First-principles data

When the (101) surface of tetragonal BaNi2As2 (space group I4/mmm) (11.6 Å film) is calculated with SevenNet-0 (machine-learned potential), the surface formation energy is 0.5 J/m^2.
We ran DFT-LDA on the (11-20) face of cadmium germanium nitride (CdGeN2) (space group R3m) (5.0-Å-thick slab) (remark: doubtful: it includes the strain energy of another functional's geometry) and found that its surface formation energy is 1.1 J/m^2.
We ran AM05 on the (001) surface of ZrTiO4 (space group C2/m) (6.5 Å film) (remark: doubtful: it includes the strain energy of another functional's geometry) and found that its surface formation energy is 1.1 J/m^2.
We ran DFT-LDA on HfSnO4(010) surface (space group Cmmm) (6.8-Å-thick slab) (remark: doubtful: it includes the strain energy of another functional's geometry) and found that its surface formation energy is 1.3 J/m^2.